Calculated properties

Q: What does rev-vdW-DF2 give for solid Hf(C5H4Me)2Cl2 (4 formula units per primitive unit cell of the Pnma molecular crystal) (remark: this method missed its lab check on differences between like compounds; probably too high, as the crystal has no thermal expansion or disorder)?
A: The S<sub>gas</sub> − S<sub>solid</sub> at 298 K and 1 bar is 219 J/(mol K).

Q: What does optB88-vdW//rev-vdW-DF2 give for the reaction AlCpI* → AlI* + (Cp)* on Al-terminated Al3Ta(110) (remark: the same calculation in rev-vdW-DF2 missed its lab check)?
A: The forward activation barrier from the adsorbed reactant is 0.64 eV.

Task: estimate the B2GP-PLYP-D3(BJ)//ωB97X-D3(BJ) result for the gas-phase dissociation GeMeF3 → GeF3 + CH3 (remark: not checked against measurements).
Answer: ΔE<sub>diss</sub>(0 K) 3.66 eV

Q: What does ωB97M-V/SMD//B3LYP-D4 with no outer waters give for aqueous [Ir(OH)5(H2O)]⁻ (octahedral, doublet)?
A: The IAO partial charge of Ir is 1.68 e, the net charge of the inner-sphere water molecule in the intrinsic atomic orbital basis is 0.19 e, the average IAO charge per hydroxide ligand is -0.57 e, the IAO charge on the most positive H is 0.441 e and the atomic spin population of iridium is 0.76.

Task: estimate the transition-state theory on HSE06-D3(BJ)//r²SCAN+rVV10 result for the reaction O-Hf(C5H5)(NMe2)2* + O3 → O-Hf(C5H5)(NMe2)(NMeCH2-OOOH)* (oxidant's insertion; following O-H* + HfCp(NMe2)3 → O-Hf(C5H5)(NMe2)2* + HNMe2; the grafted Hf is bonded to two O of the surface) on hydroxylated monoclinic HfO2(-111), with 2.3 terminal OH and 2.3 bridging OH per nm² (1.31 nm² cell) (remark: not checked against measurements; a barrierless path may exist; a higher saddle may lie on the way; one determinant describes ozone poorly).
Answer: log₁₀ of the rate of crossing the barrier from the gas, per free site, in s⁻¹, at p = 1 Torr and T = 300 °C 1.7 and log₁₀ of the rate of crossing the barrier from the gas, per free site, in s⁻¹, at p = 1 Torr and T = 400 °C 1.9

Task: estimate the r²SCAN result for a titanium-site vacancy (VTi) in Si3 Ti5 in P6<sub>3</sub>/mcm (multiplicity 4, site-symmetry group 3.2).
Answer: defect relaxation volume (144-site supercell) -5.6 Å3

Q: What does r²SCAN-D4//ωB97X-D3(BJ) give for the gas-phase oxidative addition RhCl(CO) + SiH2Cl2 → Rh(SiH2Cl)Cl2(CO) (remark: the same calculation in ωB97M-V missed its lab check on activation energies; a lower saddle may exist)?
A: The TS enthalpy at 298 K relative to separated reactants (singlet pathway, step 2 of 2) is -97.2 kJ/mol.

Task: estimate the r²SCAN+rVV10 result for wurtzite AlN with Sr on 4.17% of the cation sites and Hf on 4.17% of the cation sites (stress-free, one quasi-random Al44Sr2Hf2N48 cell).
Answer: average Born dynamical charge of Al transverse to the c axis 2.56 e, average Born effective charge of Al, ∥ c 2.71 e, average Born dynamical charge of Sr transverse to the c axis 2.33 e, average Born effective charge of Sr, ∥ c 2.31 e, average Born dynamical charge of Hf transverse to the c axis 3.52 e and average Born effective charge of Hf, ∥ c 4.04 e